Simulation summary

Formula, Case, Functional, Remark, Harmonic wavenumber (intensity-weighted mean) [cm-1]
hydroxylated (101) face of α-cristobalite SiO2 with 4.9 OH nm⁻² present as single silanols, "band of the O-H stretch of weakly hydrogen-bonded OH bonded to Si (2 modes per cell) at the reacting site after the step Ta-O-H* + HfCl4 → Ta-O-HfCl3* + HCl (earlier: TaCl5 binds at O-H and loses Cl as HCl, then H2O replaces the grafted group's Cl with OH, releasing HCl (four times)), 1.6 nm² surface cell", rev-vdW-DF2, such values missed their lab check in r2SCAN+rVV10; the product may have lower forms, 3573